Formula; System; Method; Remark; IR intensity per cell summed over both in-plane directions [km/mol]
alpha-cristobalite SiO₂ (101) surface carrying 4.9 × 10¹⁴ single silanols/cm²; "band of the Si-O stretch of OH bonded to Si (mixed with the bend of OH bonded to Si; the lower in wavenumber of 2 such; 2 modes per cell) at the reacting site after the step O-SiH2I* + H2O → O-SiH2(OH)* + HI (earlier: SiH2I2 binds at O-H and loses I as HI), 1.6 nm² cell"; PBEsol; "not checked against measurements; the product may have lower forms; rough, from few k-points"; 160